Task: estimate the r2SCAN result for Zr4NbN4 in I4/m.
Answer: unscreened plasma energy of free electrons 3.61 eV, least unscreened plasma energy over polarisations 2.73 eV, lowest plasmon 15.39 eV, plasmonic quality −ε1/ε2 at 633 nm 0.20, sunlight absorbed by an opaque piece 38 % and daylight through a 10 nm film 23 %

Q: What does r2SCAN give for Mg$_6$La$_2$Ca in P6/mmm, No. 191?
A: The unscreened plasma energy of free electrons is 3.59 eV, the least unscreened plasma energy over polarisations is 3.13 eV, the lowest plasmon is 10.82 eV, the plasmonic quality −ε1/ε2 at 633 nm is 0.77, the sunlight absorbed by an opaque piece is 31 % and the daylight through a 10 nm film is 30 %.